{"formula": "(1 1 0)-oriented MnP-type ZrTe surface", "sg": "Pnma, #62", "case": "film thickness 10.0 Å", "xc": "v2-sregTM", "work function φ [eV]": 3.93}
{"formula": "(11-20)-oriented SrRhF6 surface", "sg": "R-3m, #166", "case": "film thickness 3.6 Å", "xc": "r2SCAN", "net spin moment [μB/atom]": 0.12}